When Mn6Fe3NiGa2 [I-4m2] is calculated with r²SCAN, the density ρ is 7.57 g/cm³, the cohesive energy is 3.74 eV/atom and the density of states at the Fermi level is 0.42 per eV per atom. We ran r2SCAN+rVV10 on monoclinic CsReBr2Cl2 [C2/c] and found that its density ρ is 5.00 g/cm³ and its cohesive energy is 3.39 eV/atom. We ran r2SCAN+D4 on As4TeSeS3 [P-1] and found that its density ρ is 3.99 g/cm³. We ran r²SCAN on monoclinic CePt2Sn2 [P2_1/m] and found that its density ρ is 11.31 g/cm³, its energy above the lowest-energy combination of other phases is -15 meV atom⁻¹, its cohesive energy is 5.30 eV/atom and its density of states at the Fermi level is 0.54 per eV per atom.